PbS (P63mc) by PBEsol => theoretical bandgap energy 0.21 eV; vs experiment: PbS (NaCl type, Fm-3m): band gap 0.42 eV (300 K, direct)